Relaxed structures from a DFT study of atomic N adsorbed on Al-terminated D023-ZrAl3(110)

They can include metastable forms and reference structures, such as a clean host or a free molecule. Learned potentials proposed many of the starting structures, and made any amorphous part.

A slab (Al66NZr18), relaxed in rev-vdW-DF2 with the first 48 atoms held:
85
Lattice="12.1265 0 0 -0.2084 12.1247 0 0 0 22.5" pbc="T T F"
Al 6.063 0 6
Al 0.993 1.01 6
Al 8.05 2.021 6
Al 2.979 3.031 6
Al 10.036 4.042 6
Al 4.966 5.052 6
Al -0.104 6.062 6
Al 6.952 7.073 6
Al 1.882 8.083 6
Al 8.938 9.094 6
Al 3.869 10.104 6
Al 10.925 11.114 6
Al 3.529 0.505 7.417
Zr 10.662 1.439 7.417
Zr 5.437 2.602 7.417
Al 0.444 3.537 7.417
Al 7.502 4.546 7.417
Zr 2.508 5.481 7.417
Zr 9.41 6.644 7.417
Al 4.416 7.579 7.417
Al 11.474 8.588 7.417
Zr 6.481 9.523 7.417
Zr 1.256 10.685 7.417
Al 8.389 11.62 7.417
Al 6.063 0 8.834
Al 0.993 1.01 8.834
Al 8.05 2.021 8.834
Al 2.979 3.031 8.834
Al 10.036 4.042 8.834
Al 4.966 5.052 8.834
Al -0.104 6.062 8.834
Al 6.952 7.073 8.834
Al 1.882 8.083 8.834
Al 8.938 9.094 8.834
Al 3.869 10.104 8.834
Al 10.925 11.114 8.834
Zr 3.451 0.581 10.25
Al 10.584 1.516 10.25
Al 5.515 2.525 10.25
Zr 0.522 3.46 10.25
Zr 7.423 4.623 10.25
Al 2.43 5.558 10.25
Al 9.488 6.567 10.25
Zr 4.495 7.502 10.25
Zr 11.396 8.665 10.25
Al 6.403 9.599 10.25
Al 1.334 10.608 10.25
Zr 8.467 11.543 10.25
Al 8.05 2.021 11.584
Al 10.02 4.06 11.598
Al 12.004 6.078 11.598
Al 1.882 8.083 11.584
Al 3.887 10.089 11.598
Al 5.87 12.106 11.598
Al 1.006 1.023 11.712
Al 2.967 3.018 11.712
Al 4.965 5.051 11.733
Al 6.916 7.036 11.699
Al 8.975 9.13 11.699
Al 10.926 11.115 11.733
Zr 10.655 1.491 13.04
Zr 5.445 2.55 13.04
Zr 2.457 5.488 13.04
Zr 1.308 10.678 13.04
Zr 9.289 6.763 13.201
Zr 6.602 9.403 13.201
Al 7.416 4.562 13.334
Al 4.434 7.494 13.333
Al 11.457 8.673 13.334
Al 8.474 11.604 13.333
Al 3.491 0.542 13.426
Al 0.482 3.5 13.426
Al 8.05 2.021 14.255
Al 10.013 4.082 14.255
Al 11.982 6.084 14.255
Al 1.882 8.083 14.255
Al 3.909 10.082 14.255
Al 5.878 12.084 14.255
Al 1.019 1.036 14.522
Al 2.954 3.005 14.522
Al 4.866 4.951 14.568
Al 11.024 11.216 14.568
Al 6.69 6.806 14.66
N 7.945 8.083 14.726
Al 9.2 9.36 14.66
